- film of cubic RuAl(110) on orthorhombic LaScO3(001): r²SCAN+rVV10 minimum distance across the interface d_min 1.90 Å, interfacial dipole energy 1.78 eV
- cubic HfN(100) on orthorhombic AlInN2(010) [wurtzite (10-10)]: r²SCAN+rVV10 with HSE06 band edges (remark: this method failed a lab check: a barrier's change between two metals on one substrate) ΦBn 0.45 eV, ΦBp 2.07 eV
- Ba0.5Sr0.5ZrO3/SrZrO3 interface on Ba0.5Sr0.5ZrO3(001): a dielectric-dependent hybrid + spin-orbit coupling hole barrier from Ba0.5Sr0.5ZrO3 into SrZrO3 0.097 eV, calculated Eg(Ba0.5Sr0.5ZrO3) 5.496 eV, calculated Eg(SrZrO3) 5.891 eV
- α-Ge3N4(10-10)/monoclinic TiS3(001) heterojunction: r²SCAN+rVV10 with HSE06 band edges hole barrier from Ge3N4 into TiS3 -0.03 eV, electron barrier from TiS3 into Ge3N4 2.70 eV
- film of Mo on Ge(001): r²SCAN with HSE06 band edges ΦBn 0.56 eV, ΦBp 0.09 eV
- Cu(001) bonded to WO3(001) (monoclinic tungsten trioxide type): r²SCAN+rVV10 with HSE06 band edges ΦBn 0.27 eV
- film of TiNi on 6H-SiC(0001): r²SCAN with HSE06 band edges (remark: this method failed its lab check) ΦBn 0.83 eV, ΦBp 2.08 eV
- bilayer with Mo0.75W0.25Te2 on top of PtSe2: r²SCAN+rVV10 with HSE06 band edges electron barrier from PtSe2 into Mo0.75W0.25Te2 0.289 eV
- cubic ScNiSb(110)/tetragonal ZnSnAs2(110) heterojunction: r²SCAN+rVV10 with HSE06 band edges hole barrier from ScNiSb into ZnSnAs2 0.84 eV, electron barrier from ZnSnAs2 into ScNiSb 0.55 eV
- CuZn(110) bonded to Hf-terminated SrHfO3(010) (orthorhombic perovskite type): r²SCAN+rVV10 with HSE06 band edges ΦBn 2.58 eV
- AlP/Al0.0625Ga0.9375As interface on AlP(001): HSE06 + spin-orbit coupling electron barrier from AlP into Al0.0625Ga0.9375As 0.561 eV, hole barrier from AlP into Al0.0625Ga0.9375As -1.286 eV, calculated Eg(AlP) 2.250 eV, calculated Eg(Al0.0625Ga0.9375As) 1.524 eV
- KTa0.25Nb0.75O3/BaHf0.25Ti0.75O3 interface on BaHf0.25Ti0.75O3(001): a dielectric-dependent hybrid + spin-orbit coupling (remark: this method failed a lab check: barrier for electrons) electron barrier from KTa0.25Nb0.75O3 into BaHf0.25Ti0.75O3 0.445 eV
- In0.375Ga0.625P/AlAs0.875P0.125 interface on GaAs(001): HSE06 + spin-orbit coupling electron barrier from In0.375Ga0.625P into AlAs0.875P0.125 -0.151 eV, hole barrier from In0.375Ga0.625P into AlAs0.875P0.125 0.174 eV, calculated Eg(In0.375Ga0.625P) 1.951 eV, calculated Eg(AlAs0.875P0.125) 1.974 eV
- HfN(100)–1L-PbI2 interface: r²SCAN+rVV10 (remark: the sheet didn't stay whole) work per unit area to rigidly separate the interface 1.627 J/m^2, vertical separation dz at the interface 3.013 Å, contact work function 2.297 eV, E_vac(with sheet) − E_vac(without sheet) 1.872 eV
- tetragonal BaAl2Te4(100)/cubic SrSe(100) heterojunction: r²SCAN+rVV10 with HSE06 band edges hole barrier from BaAl2Te4 into SrSe -0.36 eV, electron barrier from SrSe into BaAl2Te4 -1.29 eV
- P63/mmc Zr(0001) on I41/amd NbBO4(100): r²SCAN+rVV10 minimum distance across the interface d_min 2.22 Å, interfacial dipole energy -0.53 eV